Computed values

[DFT-r2SCAN] B located at the Σ7 (321)[1̄11] symmetrical tilt grain boundary in body-centred cubic W, replacing tungsten 0.6 Å from the grain-boundary plane, one solute atom for every 0.94 nm² (remark: this method missed its lab check): segregation energy from an interstitial site in bulk W (negative if bound) = -1.61 eV